When a free-standing 2D crystal of S1 Se1 W1 (-0.8% biaxial strain in its plane) is calculated with DFT (r2SCAN), the lowest optical phonon at the zone centre (negative if imaginary) is 204.3 cm⁻¹.